Computed values

One Xe atom in non-crystalline GeSe₂ (at one cell's bottleneck, in a ring of 10 Ge and 10 Se atoms, centred 2.48 Å from the nearest atom of the undisturbed glass, closest contact Xe to Se 3.20 Å) was studied in r2SCAN+rVV10 (remark: a learned potential made the glass; the top is approximate, as no saddle converged), where its jump length across the barrier equals 6.3 Å, its maximum net host-atom displacement Δr_max for the jump equals 0.7 Å, its E_m of that single hop from its higher-energy site (coarser settings) equals 0.96 eV and its saddle-point energy of that single hop relative to its lower-energy endpoint (lower-precision settings) equals 1.06 eV. Within r2SCAN+rVV10, one Ne atom in amorphous LaAlO3 (at one cell's bottleneck, in a ring of 2 Al, 2 La and 4 O atoms, centred 1.35 Å from the nearest atom of the undisturbed glass, closest contact Ne to O 2.32 Å) (remark: a learned potential made the glass; bonds of the glass change; the top is approximate, as no saddle converged) is found to have a jump length across the barrier of 3.8 Å, a maximum net host-atom displacement Δr_max for the jump of 0.3 Å, an E_m of that single hop from its higher-energy site (coarser settings) of 1.03 eV and a saddle-point energy of that single hop relative to its lower-energy endpoint (lower-precision settings) of 1.63 eV. One Kr atom in non-crystalline La₂Si₂O₇ (at the limiting aperture of a single model cell, centered 1.98 Å from the closest atom of the undeformed glass, with a nearest contact of 2.78 Å from diffusant Kr to network O) was studied in r2SCAN+rVV10 (remark: a learned potential made the glass; bonds of the glass change; the gas only turns or shifts at the saddle; a lower path may be missing), where its jump length across the barrier equals 0.1 Å, its maximum net host-atom displacement Δr_max for the jump equals 1.7 Å, its E_m of that single hop from its higher-energy site (coarser settings) equals 0.77 eV and its saddle-point energy of that single hop relative to its lower-energy endpoint (lower-precision settings) equals 1.42 eV. One triplet O2 molecule in amorphous GeO2 (at one cell's bottleneck, in a ring of 11 Ge and 11 O atoms, centred 1.84 Å from the nearest atom of the undisturbed glass, closest contact O to O 2.43 Å) was studied in r2SCAN+rVV10 (remark: a learned potential made the glass; the search can miss sites where the gas takes an electron or reacts; the barrier is only a lower bound for its path), where its jump length across the barrier equals 1.9 Å, its maximum net host-atom displacement Δr_max for the jump equals 0.6 Å, its E_m of that single hop from its higher-energy site (coarser settings) equals 0.04 eV and its saddle-point energy of that single hop relative to its lower-energy endpoint (lower-precision settings) equals 0.42 eV.